{"compound": "clean Si(111)-(2×2) with adatoms", "system": "neutral As atom on Si's site, in-plane supercell area 1.54 nm²", "method": "r²SCAN+rVV10", "mean length of the As atom's bonds to the host (in an adatom's place) [Å]": 2.59, "mean length of the As atom's bonds to the host (in the top atomic layer (a site that bears an adatom)) [Å]": 2.51, "mean length of the As atom's bonds to the host (in the top atomic layer (a threefold site)) [Å]": 2.39, "mean length of the As atom's bonds to the host (in the second atomic layer) [Å]": 2.45, "mean length of the As atom's bonds to the host (in the third atomic layer) [Å]": 2.38, "mean length of the As atom's bonds to the host (in the sixth atomic layer) [Å]": 2.41}